Simulation summary

With DFT (r2SCAN), we obtain for rhombohedral Ti₂W₃Ta₂ (space group R3̄m) an electronic density of states near the Fermi level (within about 0.2 eV) of 1.141 states/eV per atom.

With HISS, we obtain for monoclinic NiCoZr₂ (space group P2₁/m) (P = 4 GPa) an electronic density of states near the Fermi level (within about 0.2 eV) of 0.580 states/eV per atom.

Calculations on hexagonal Ga₂Rh₃La (space group P6/mmm) with LDA (VWN) (remark: doubtful) yield an electronic density of states near the Fermi level (within about 0.2 eV) of 0.581 states/eV per atom.

Calculations on tetragonal CdZn₂Sc₃ (space group P4/mmm) (keeping the Sc₃Zn₂In lattice) with DFT (r2SCAN) yield an electronic density of states near the Fermi level (within about 0.2 eV) of 0.793 states/eV per atom, a Drude ħω_p (rms average over x, y and z) of 3.804 eV, a basal-plane Drude plasma energy ħω_p of 3.877 eV, an intraband plasma energy for polarisation parallel to the c axis of 3.653 eV, a directionally averaged resistivity–mean free path product of 13.40 10⁻¹⁶ Ω m² and a ρ_0λ within the basal plane of 13.27 10⁻¹⁶ Ω m².

With HSE12s, we obtain for Y2GeSi2 (space group Immm) an electronic density of states near the Fermi level (within about 0.2 eV) of 0.238 states/eV per atom.

With PBEsol+SOC, we obtain for AuZn5 (space group P-62m) (-1.5% biaxial strain in the (0001) plane) an electronic density of states near the Fermi level (within about 0.2 eV) of 0.214 states/eV per atom.

Calculations on orthorhombic Al₂PdY (space group Cmcm) with r2SCAN+SOC yield an electronic density of states near the Fermi level (within about 0.2 eV) of 0.418 states/eV per atom.

Calculations on monoclinic SnZnCu₂SeTe₃ (space group Cm) with DFT (r2SCAN) yield an electronic density of states near the Fermi level (within about 0.2 eV) of 0.054 states/eV per atom.

Calculations on tetragonal Pd₃Mg₂Ca (space group P4/mmm) with optPBE-vdW (remark: doubtful) yield an electronic density of states near the Fermi level (within about 0.2 eV) of 0.378 states/eV per atom.

Calculations on Mg4Cu2In (space group R-3m) with DFT (LDA) yield an electronic density of states near the Fermi level (within about 0.2 eV) of 0.344 states/eV per atom.

Calculations on orthorhombic Li₂SbTe (space group Amm2) with DFT (PBEsol) yield an electronic density of states near the Fermi level (within about 0.2 eV) of 0.246 states/eV per atom, a mean Fermi velocity ⟨v_F⟩ of 11.23 10⁵ m/s, a Drude ħω_p (rms average over x, y and z) of 6.301 eV and a directionally averaged resistivity–mean free path product of 14.53 10⁻¹⁶ Ω m².

With AM05, we obtain for monoclinic V₄Ta₂CN₂ (space group C2) (keeping the Ta₂Nb₄CN₂ lattice) an electronic density of states near the Fermi level (within about 0.2 eV) of 0.619 states/eV per atom.

Calculations on Fe2P-type Pt2Ge (space group P-62m) with DFT (PBEsol) yield an electronic density of states near the Fermi level (within about 0.2 eV) of 0.213 states/eV per atom.

With DFT (PBEsol), we obtain for orthorhombic Ni₅Ir (space group Cmmm) ((010)-plane biaxial strain: -0.75%) an electronic density of states near the Fermi level (within about 0.2 eV) of 1.695 states/eV per atom, a spin polarisation in the vicinity of the Fermi level of -32.09 %, a largest on-site spin moment of 0.593 μ_B, a strain energy of 1.264 meV per atom and an average in-plane normal stress (+ tensile, − compressive) of -2.417 GPa.

With DFT (PBEsol), we obtain for tetragonal GaZnTi₂ (space group P4/mmm) an electronic density of states near the Fermi level (within about 0.2 eV) of 0.878 states/eV per atom, a mean Fermi velocity ⟨v_F⟩ of 3.068 10⁵ m/s, a G_Hill of 61.62 GPa, a Hill Young's modulus E_H of 158.9 GPa, a C11 of 174.2 GPa and a C12 of 95.02 GPa.

With MS-PBEl, we obtain for Mo2IrRh (space group Cmmm) an electronic density of states near the Fermi level (within about 0.2 eV) of 0.514 states/eV per atom and a mean Fermi velocity ⟨v_F⟩ of 6.526 10⁵ m/s.

Calculations on Pt5InAs (space group P4/mmm) with hybrid DFT (HSE06) yield an electronic density of states near the Fermi level (within about 0.2 eV) of 0.102 states/eV per atom.

With hybrid DFT (HSE06), we obtain for cubic Hf₃Sb (space group Pm3̄m) an electronic density of states near the Fermi level (within about 0.2 eV) of 0.858 states/eV per atom and a mean Fermi velocity ⟨v_F⟩ of 3.334 10⁵ m/s.

With SOGGA, we obtain for tetragonal InAu₆ (space group P4/mmm) an electronic density of states near the Fermi level (within about 0.2 eV) of 0.310 states/eV per atom.

Calculations on WAs2 (space group C2/m) (+3% uniaxial strain along [010]) with DFT (PBEsol) yield an electronic density of states near the Fermi level (within about 0.2 eV) of 0.412 states/eV per atom, a strain energy of 8.943 meV per atom and a σ_uniaxial (tensile > 0) of 5.356 GPa.

With DFT (PBEsol), we obtain for tetragonal CuAuCaGe₂ (space group I4̄m2) an electronic density of states near the Fermi level (within about 0.2 eV) of 0.308 states/eV per atom, a G_Hill of 22.66 GPa, a Hill Young's modulus E_H of 62.48 GPa, a C11 of 138.4 GPa, a C12 of 31.49 GPa and a C13 of 75.20 GPa.

Calculations on orthorhombic AlMo₂Nb (space group Ama2) with DFT (PBEsol) yield an electronic density of states near the Fermi level (within about 0.2 eV) of 0.674 states/eV per atom, a G_Hill of 112.6 GPa, a Hill Young's modulus E_H of 287.8 GPa, a Poisson's ratio (Hill) of 0.278, a longitudinal wave speed c_L in a polycrystal of 6.636 km/s and a transverse sound velocity v_t of the polycrystalline aggregate of 3.679 km/s.

Calculations on rhombohedral Sn₂ZnMnO₆ (space group R3) with BEEF-vdW yield an electronic density of states near the Fermi level (within about 0.2 eV) of 0.183 states/eV per atom, a spin polarisation in the vicinity of the Fermi level of 98.61 % and a largest on-site spin moment of 4.492 μ_B.

With sX-LDA, we obtain for hexagonal RhLaP (space group P6₃/mmc) (remark: doubtful: the average over energy may be far from the value at the Fermi level itself, and can even change the other way) an electronic density of states near the Fermi level (within about 0.2 eV) of 0.556 states/eV per atom.